Simulation summary

ZnTe (F-43m) with Ga on 1.56% of the Zn sites (2.8×10²⁰ cm⁻³), periodic array of neutral dopants, at the undoped r2SCAN+rVV10 lattice, no spin-orbit coupling; LAK on r2SCAN geometries (remark: not checked against measurements); mean energy of the minority-spin Ga s level in the conduction band (above the valence band edge) 2.20 eV; bottom of the minority-spin Ga s level in the conduction band (above the valence band edge) 1.91 eV; top of the minority-spin Ga s level in the conduction band (above the valence band edge) 2.26 eV; filling of the minority-spin Ga s level in the conduction band 0.0 %; share on Ga of the minority-spin Ga s level in the conduction band 31 %